Computed values

CaF2 in Fm-3m, O on F's site next to O on F's site, charge +1, D2h symmetry by PBEsol at r2SCAN's lattice => bond length O-O (at the defect) 1.340 Å
hydroxylated (0001) surface of hexagonal La2O3 with 10.0 OH groups per nm², surface O atom (bonded to O and 5 La; 3.5 Å below the adsorbate-free surface's top heavy atom) beside reacted F2 (split into 2 × F (on La)), surface coverage 0.83 nm⁻² by r2SCAN+rVV10 (remark: one of several forms of this termination; the surface is metastable, as it has a lower form; other products may be lower) => bond length O-O 1.46 Å, shortest bond length O-La 2.46 Å, longest bond length O-La 2.87 Å